{"compound": "TiN(111) slab capped by a complete O plane in place of the next N plane, with one O–H bond per three capping O atoms", "system": "C atom (bonded to O and 2 C, and to Ti of the surface) of intact adsorbed hexafluoroacetylacetone (enol), coverage 1.08 × 10¹⁴ cm⁻²", "method": "PBEsol ΔSCF on r2SCAN+rVV10 geometries", "remark": "not checked against measurements; an idealized termination; a bond of the surface opens", "core-level C 1s binding-energy shift (relative to C bonded to O and 2 C in gaseous Hhfac, 1.23, 1.43 and 1.54 Å from its heavy neighbours, after adding the adsorbate-free surface's work function) [eV]": -5.13}